Calculated properties

According to optB86b-vdW, a BP–MoSSe bilayer in AbA Ac stacking, with BP on the Se face of MoSSe (S-Mo-Se from the bottom) (sites lettered from the bottom, anions in capitals, strained to a common lattice) (remark: not checked against measurements; sensitive to the choice of valence shells) has an energy relative to AbA Ba stacking of 28.23 meV per unit cell and an interlayer separation measured between the facing planes of atoms of 3.764 Å.